Calculations on P trapped at a vacancy of Al in PtAl2 (space group Fm-3m) (P next to 4 Pt and 6 Al, including the vacancy's formation, P taken from PH3 with release of H2, removed Al referred to the pure element) with r2SCAN+rVV10 on rescaled r2SCAN geometries (remark: not checked against measurements) yield a solution energy E_sol excluding zero-point energy of 0.70 eV and a dissolution energy with r2SCAN zero-point correction of 0.50 eV.
Calculations on a single Nb atom adsorbed on Pd(100) with RPBE (remark: the same calculation in r2SCAN+rVV10 missed its lab check on metal adatoms; the adatom is metastable, as it's lower once it enters or rearranges the surface; the program warned about an electronic state; the slab's magnetism may be an artefact) yield a ΔE_ads from the free atom (negative = exothermic) of -6.679 eV.
Calculations on oxidation of the Si-H bond of Si(OSiH3)(SiH3)2-H by H2O2 in aqueous HCl-containing solution, Si(OSiH3)(SiH3)2-H modelling native SiOx on Si (microsolvated by 3 additional waters, 1 M etchant with its components preassociated, oxidation via a stepwise route) with LC-ωPBE-D3(BJ)/SMD//B3LYP-D4 (remark: this method missed its lab check) yield a free energy of the pre-reaction complex with respect to the isolated reactants at 25 °C of 29.5 kJ/mol, a Gibbs free energy of the intermediate (adduct) relative to the separated reactants at 25 °C of 109.4 kJ/mol, a ΔG‡ of TS2 for H transfer with O–H formation, Si–H cleavage and O–O cleavage at 25 °C, measured from the separated reactants of 128.0 kJ/mol and a relative free energy of the product complex (PC) at 25 °C, with the sum of the isolated reactants set to zero of -427.2 kJ/mol.
With G0W0@ωB97X-D3(BJ)//ωB97X-D3(BJ), we obtain for gaseous Ru(Me-amd)2(CO) (name: carbonylbis(N,N'-dimethylacetamidinato)ruthenium) (remark: not checked against measurements) an IE of occupied level 13, numbered from the top with degenerate levels merged of 13.8 eV, an IE of occupied level 14, numbered from the top with degenerate levels merged of 14.3 eV, an IE of occupied level 15, numbered from the top with degenerate levels merged of 14.3 eV, an IE of occupied level 16, numbered from the top with degenerate levels merged of 14.4 eV, an IE of occupied level 17, numbered from the top with degenerate levels merged of 14.4 eV and an IE of occupied level 18, numbered from the top with degenerate levels merged of 15.3 eV.
Calculations on the reaction SiHCl3* → SiCl3* + H* on Si-terminated Mo3Si(110) precovered with 3.7 N(CH3)2 per nm² (1.35 nm² cell) with harmonic transition-state theory on RPBE//rev-vdW-DF2 (remark: the layer rearranges into a higher form than its reference, and a lower one may exist; the search may have missed a lower arrangement of the layer; any barrier to entering the layer is left out; may be too fast, as any rise to the separated fragments isn't counted) yield a log10 γ (reaction probability per gas-phase collision with the surface, no blocking by the layer, 300 °C) of -17.5.
With HISS, we obtain for hydrogen interstitial (H_i) in amorphous Sn-Zn oxide with Sn:Zn = 1:2 (structure 5, 154 atoms per cell, EF = EC, μ = ½E(H2)) (remark: a learned potential made the glass; not checked against measurements; includes a lasting rearrangement of the glass) a defect formation energy at the lowest-energy site (q = -1, OH beside two trapped electrons) of -1.18 eV.
With transition-state theory on r2SCAN+rVV10 with PBEsol's prefactor, we obtain for a single Sn adatom at an A step (with a square microfacet) of Pt(111) (remark: this method missed its lab check on barriers; the slab's magnetism may be an artefact) a Γ_edge per path for hops along the step foot at 25 °C of 32000 s⁻¹, a Γ_edge per path for hops along the step foot at 100 °C of 1.3e+06 s⁻¹, a Γ_edge per path for hops along the step foot at 250 °C of 8.4e+07 s⁻¹ and a Γ_edge per path for hops along the step foot at 400 °C of 8.6e+08 s⁻¹.
Calculations on Mg on Si's site next to Si on N's site in beta-Si3N4 (space group P63/m) (on the N site with 3 Si neighbours at a mean 1.74 Å, net spin 0 μB at charge -1 and 1 μB at charge -2, in a metastable form at charge -1) with HISS (remark: such values missed their lab check) yield an E(q = -1, Req of q = -2) − E(q = -1, Req of q = -1) of 1.14 eV, a dimensionless Huang–Rhys coupling constant S for the defect relaxing in charge state -1 from its charge -2 geometry of 27, an effective phonon energy at charge -1, -1/-2 configuration coordinate of 36 meV, an E(q = -2, Req of q = -1) − E(q = -2, Req of q = -2) of 1.70 eV, a dimensionless Huang–Rhys coupling constant S for the defect relaxing in charge state -2 from its charge -1 geometry of 45 and an effective phonon energy at charge -2, -1/-2 configuration coordinate of 34 meV.
With r2SCAN+rVV10, we obtain for an orthorhombic (Pca2_1) Hf0.5Zr0.5O2(001) ferroelectric capacitor with Mo(110) electrodes at zero bias (8 cation planes thick, ordered alloy, bcc Mo strained to fit the film, single domain, polarization counted from cubic fluorite, with Sn in place of all the outermost cations at its top interface, polarized away from the top interface) (remark: not checked against measurements; an interface reacted) an out-of-plane electric field in the film (negative when opposite to the polarization) of -5.0 MV/cm.
With LAK on r2SCAN geometries, we obtain for an O atom (bonded to 2 In and 2 Zn; 2.90 Å from the defect) at an O vacancy holding two H (charge +2; as one H on metal and a hydroxyl; the missing O was bonded to 1 In and 3 Zn; nearest metals Zn at 1.9 Å, Zn at 2.0 Å, In at 2.2 Å, Zn at 2.2 Å and Zn at 2.8 Å) in amorphous In-Zn oxide (In:Zn = 1:2) (remark: such values missed their lab check; a learned potential made the glass; the sign means little, as η is near 1) an electric quadrupole coupling constant C_Q of the O-17 nucleus of -2.29 MHz.
Calculations on Sc on Al's site next to Zr on Al's site in wurtzite AlN (space group P63mc) (charge -1, spin 1, about Cs symmetry, nucleus: Al with 4 N at 1.84 to 1.90 Å, 3.19 Å from the atom with the most spin, mean of 2 alike) with DD-PBE0 on HSE06 geometries (remark: the isotropic part lacks core polarization) yield a ²⁷Al isotropic hyperfine coupling constant of 3.12 MHz and a ²⁷Al dipolar hyperfine coupling b (A∥ = a_iso + 2b) of 0.41 MHz.
Calculations on a C atom (in C4H11O2Si; bonded to 2 H, O and C; one of 2 alike) of the adsorbed product of the step O-Si(OEt)3* → O-SiH(OEt)2* + MeCH=O (earlier: Si(OEt)4 binds at O-H and loses OEt as EtOH) on α-cristobalite SiO2(101) with 4.9 single silanols per nm² (coverage 0.61 per nm²) with r2SCAN ΔSCF on r2SCAN+rVV10 geometries (remark: its lab check passed, but had no case like this; the product may have lower forms) yield a C 1s binding energy (referenced to the vacuum level of the adsorbate-free surface, calibrated to one measured line) of 292.36 eV.